[RPBE] manganese impurity in the Σ = 5 (001) twist grain boundary of bcc molybdenum, solute concentration per unit boundary area: 1.01 nm⁻² (remark: the same calculation in r2SCAN missed its lab check): energy change on moving the solute from its most stable bulk Mo site to the most stable segregation site (negative if bound) = -0.57 eV
[PBEsol ΔSCF on HSE06 geometries] pseudomorphic Al0.25Ga0.75N on GaN(0001), Ga atom (bonded to 3 N at 1.95 to 2.00 Å; 1.9 Å from the defect's centre; 3.5 Å into the GaN from the interface at the Ga face (0001) of GaN) at an N vacancy (charge 0; spin moment 1 μB; 4.2 Å into the GaN from the interface at the Ga face (0001) of GaN) in a stack (remark: atoms' shifts narrowly missed their lab check; one small model of the interface; the alloy is an ordered stand-in; the mean of any spin-split line): Ga 2p core-level shift relative to the same atom in the defect-free structure = -0.23 eV
[LAK on r2SCAN geometries] a-Ga-Zn-O (cation ratio Ga:Zn = 1:2), O atom (bonded to 1 Ga and 3 Zn; 3.15 Å from the defect) (the higher in coupling of 2 such) at an O vacancy (charge 0; the missing O was bonded to 1 Ga and 3 Zn; nearest metals Zn at 1.4 Å, Zn at 1.8 Å, Zn at 1.8 Å, Ga at 3.2 Å and Zn at 3.2 Å) (remark: such values missed their lab check; a learned potential made the glass; includes a lasting rearrangement of the glass): oxygen-17 quadrupolar coupling C_Q = -2.39 MHz
[DFT-HSE06] interstitial H near the interface of amorphous Al2O3 on amorphous Si3N4, 0.5 Å into the amorphous Al2O3 from interface 2, bonded to 1 O at charge +1, bonded to 2 Al at charge -1 (remark: one site in one model; its depth differs with its charge; this method missed its lab check; includes rebonding): mass-weighted displacement ΔQ between charge states +1 and -1 = 7.5 amu^½ Å
[ωB97X-D3(BJ)] gaseous Y(NMe2)3, name: tris(dimethylamido)yttrium: centre-to-ligand Y–N distance = 2.155 angstrom, N–Y–N angle = 120 deg
[r2SCAN+rVV10] AbA/BcB/AbA/CaC/AbA-stacked 5-layer MoSe2, atomic planes listed from the bottom, A/B/C for anions and a/b/c for cations (remark: not checked against measurements): average electrostatic potential at the atoms of layer 5 relative to those of layer 4 (layers numbered from the bottom) = -54.1 mV, interlayer electron transfer from layer 4 up to layer 5 = 1.59 ×10¹² cm⁻²
[rev-vdW-DF2//r2SCAN+rVV10] amorphous SiO2 surface with an OH density of 4.1 nm⁻², etch step (*O)3Si(OH) + HF(g) + HF(g) → (*O)2SiF(OH) + *OH + HF(g) (HF breaking the Si-O back bond, with a second HF as the proton's relay), site with one Si atom initially bonded to four O atoms (1.59, 1.61, 1.64, 1.65 Å), 1.45 nm² surface cell (remark: not checked against measurements; one patch of a glass that a learned potential made; one site of one small amorphous model; the surface is metastable, as it has a lower form): co-adsorption energy of both molecules before reaction (negative if bound) = -1.37 eV
[DFT-PBEsol] interfacial F in the Ir(111)/N-TaN(0001) coincidence interface (N-terminated TaN, WC structure type), 1 solute per 1.02 nm², 16:13 surface unit cell match, twist angle 13.9°, TaN strain 2.7% and 2.7% (remark: not checked against measurements; an idealized interface, with no sites tried inside the TaN): minimum segregation energy over all sites, relative to a substitutional site in bulk Ir (negative if bound) = -3.27 eV
[PBEsol ΔSCF on r2SCAN+rVV10 geometries] OH-terminated amorphous Al2O3 (7.2 OH nm⁻²), surface Al atom (bonded to 4 O, and to N of the adsorbate; 1.8 Å below the adsorbate-free surface's top heavy atom) beside intact adsorbed Hf(NEtMe)4, surface coverage 0.45 nm⁻² (remark: its lab check passed, but had no case like this; one small patch, and a learned potential made the glass; the surface is metastable, as it has a lower form; its calibration, in a metal, may not carry over; at best metastable, as a reacted form is lower): Al 2p3/2 core ionization energy (relative to the vacuum level of the surface with no adsorbate, calibrated using one experimental peak) = 79.12 eV
[PBEsol with a finer k-mesh on r2SCAN+rVV10 geometries] t-phase (P42/nmc) Hf0.5Zr0.5O2(100) capacitor with shorted top and bottom Ru(0001) electrodes, 8 cation planes thick, ordered alloy, clamped to the polar phase's lattice, pseudocubic indices, fourfold axis in the plane along the polar phase's long axis, hcp Ru strained to fit the film, abrupt single-domain model (remark: not checked against measurements; the electrode is strained by up to 5.9%): excess energy over the otherwise identical capacitor with a polar film = 76 meV per formula unit
[PBEsol ΔSCF on HSE06 geometries] model 2 of an amorphous SiO2 film on amorphous InGaZnO4, O atom (bonded to 1 H at 0.99 Å, 1 Zn at 1.98 Å and 1 In at 2.01 Å; bonded to the added H; 0.9 Å into the amorphous InGaZnO4 from the interface) at a Ga vacancy with added H (charge 0; 1.3 Å into the amorphous InGaZnO4 from the interface) in a stack (remark: atoms' shifts narrowly missed their lab check; one small model of the interface; includes a wider rearrangement of the stack; atoms move off their sites): O 1s core-level shift with respect to the mean binding energy in the interior of a-InGaZnO4 without the defect = 0.56 eV, O 1s binding energy shift due to initial-state effects, relative to the line averaged over the interior of the amorphous InGaZnO4 before the defect is introduced = -0.16 eV, screening contribution to the O 1s binding-energy shift with respect to the average inside the a-InGaZnO4 without the defect = 0.72 eV
[r2SCAN ΔSCF on r2SCAN+rVV10 geometries] hydroxylated (0001) surface of hexagonal La2O3 with 10.0 OH groups per nm², surface O atom (bonded to 3 La, and to Al of the adsorbate; 0.3 Å below the adsorbate-free surface's top heavy atom; one of 2 alike) beside the adsorbed product of the step O-H* + O-AlMe(OiPr)* → (O)2Al(OiPr)* + CH4 (earlier: AlMe2(OiPr) monomer binds at O-H and loses Me as CH4), surface coverage 0.83 nm⁻² (remark: its lab check passed, but had no case like this; one of several forms of this termination; the surface is metastable, as it has a lower form; the substrate's O line converged slowly; the product may have lower forms; a little less sure, as it converged slowly): O 1s binding energy shift relative to the substrate peak = 0.63 eV, O 1s final-state shift vs. the substrate line = 0.62 eV
[r2SCAN with semicore states] amorphous In-Ga-Zn-O (In:Ga:Zn = 1:4:1), Ga atom (bonded to 4 O at 1.81 to 1.91 Å), sample 5, generated by quenching, no defect introduced (remark: such values missed their lab check; a learned potential made the glass): ⁷¹Ga quadrupole coupling constant (C_Q) = 20.4 MHz
[TASK on r2SCAN geometries] F_O-substituted α-Ga2O3 (R-3c) at an F fraction of 1.04% on the O site, 6.5×10²⁰ cm⁻³, periodic neutral impurities, r2SCAN lattice of the undoped host, spin-orbit coupling neglected (remark: not checked against measurements): v_doped/v_undoped (band velocity at the Fermi surface, supercell folding corrected) = 1, band-unfolding weight on the Fermi surface = 99 %, F contribution to the band at the Fermi level = 0.3 %, percentage contribution of the replaced atom to the undoped band at the Fermi level = 0.5 %
[LDA on r2SCAN+rVV10 geometries] isolated slab with 8 metal-atom layers built from bulk P42/nmc Hf0.5Zr0.5O2 in the (100) orientation, cations ordered in alternating Hf and Zr planes, 4 H2O added to each face of the 37 Å² surface cell, Miller indices for a 3.6 × 3.6 × 5.2 Å cell (remark: not checked against measurements; it may have no barrier to the lower form; only metastable): E_form from bulk monoclinic P21/c and free molecular H2O at 0 K = -185.9 meV per cation
[DFT-r2SCAN] interstitial H in non-crystalline In-Nb oxide of metal ratio In:Nb = 5:1, mean value over the sites (remark: a learned potential made the glass; not checked against measurements; some of its traps are shallow in r2SCAN, and may ionise in a larger cell): E(OH beside 2 trapped e⁻) − E(hydride) at charge -1 = -0.55 eV